Formula & Symmetry & Case & Functional & Remark & Result & observed \\
\hline
trigonal Y7BeIr16O48 & P31m & - & r2SCAN & - & modulus of rigidity 54 GPa; tensile modulus 144 GPa & - \\
orthorhombic NiPt2B & Pnma & - & r2SCAN & - & V/N 12.2 Å³ per atom & - \\
triclinic Na15W4O20 & P-1 & - & r²SCAN+U & - & formation energy -2.11 eV/atom & - \\
hexagonal Cu2SnSb2 & P63/mmc & - & r2SCAN & - & V/N 21.0 Å³ per atom & - \\
triclinic TlLu7Ge4O20 & P1 & - & r2SCAN & - & V/N 12.9 Å³ per atom & - \\
monoclinic Zn2ScTe4 & C2/m & - & r²SCAN+rVV10 & - & total magnetic moment per atom 0.00 μB per atom & - \\
(105)-oriented orthorhombic Mn4ScN5 surface & Immm & - & r2SCAN & - & E_vac − EF 3.63 eV & - \\
Pd2PtB & Pnma & slab: large & r2SCAN & - & H adsorption energy (r2SCAN) -0.33 eV & - \\
monoclinic NaAl7ON7H & C2/m & - & r2SCAN & - & total magnetic moment per atom 0.00 μB per atom & - \\
In2(CN2)3 & C2/m & - & r2SCAN & - & calculated direct gap Eg^dir 2.92 eV & - \\
In2ThN2 & P3m1 & - & r2SCAN & - & mass per unit volume 7.82 g cm⁻³; E_compound − E_competing phases 214 meV/atom; crystal binding energy relative to isolated atoms 4.73 eV/atom & - \\
rhombohedral Ba3BeO4 & R-3c & - & SCAN & - & V/N 17.5 Å³ per atom & - \\
trigonal PrIr4Hg2B2 & P-31m & - & r2SCAN & - & formation energy -0.45 eV/atom & - \\
triclinic MnSn2O5 & P-1 & - & HSE06 & - & V/N 12.3 Å³ per atom & - \\
orthorhombic Ni2RhSi6 & Immm & - & PBEsol & - & formation energy -0.52 eV/atom & - \\
Er2Zr3Sn4 & P21/c & - & r2SCAN & - & formation energy -0.74 eV/atom & - \\
orthorhombic VBO4 & C2221 & - & r2SCAN & - & total magnetic moment per atom 0.00 μB per atom & - \\
CaHf2GeO7 & Cmcm & Cl on O's site & the study of a defect (r²SCAN, against HSE06's band edges) & - & defect formation energy E_f (EF at midgap, most favorable chemical potentials) 2.93 eV & - \\
orthorhombic Na2GeO3 & Cmc21 & - & r2SCAN & - & mass per unit volume 3.36 g cm⁻³; E_compound − E_competing phases -60 meV/atom; crystal binding energy relative to isolated atoms 4.37 eV/atom & density = 3.31 g/cm³ (orthorhombic) \\
(103)-oriented tetragonal BiCuOS surface & P4/nmm & - & r2SCAN & may be polar & surface energy γ 0.63 J m⁻² & - \\
MgPd2Sn & Fm-3m & - & r2SCAN & - & total magnetic moment per atom 0.00 μB per atom & - \\
Sc2NiAs & Cmcm & - & r2SCAN & - & mass per unit volume 4.88 g cm⁻³; E_compound − E_competing phases 112 meV/atom; crystal binding energy relative to isolated atoms 4.81 eV/atom; density of states at the Fermi level 0.62 per eV per atom & - \\
tetragonal Co2TiSi & P4/mmm & - & r2SCAN & - & largest atom-resolved magnetic moment 1.13 Bohr magnetons; magnetization 0.51 T; magnitude of the spin polarization at the Fermi level 89 %; energy advantage of parallel spin alignment over the best alternative arrangement 16 meV per magnetic atom & Co2TiSi (phase not stated): saturation moment per atom = 0.49 μB (low temperature compared to Tc, SQUID magnetometry) \\
cubic CoRuAl2 & Fm-3m & - & r2SCAN & - & modulus of rigidity 127 GPa; tensile modulus 310 GPa & - \\